Simulation summary

compound & space group & system & method & remark & transition level above valence band (+3/+2) [eV] & transition level below conduction band (+3/+2) [eV] & transition level above valence band (+2/0) [eV] & transition level below conduction band (+2/0) [eV] & transition level above valence band (0/-1) [eV] & transition level below conduction band (0/-1) [eV] \\
\hline
La2MgTiO6 & P21/c & N on O's site, site 4e at 0.26 0.71 0.04 & r²SCAN with HSE06 band edges & further charges may be stable & 1.25 & 3.69 & 1.45 & 3.49 & 1.80 & 3.14 \\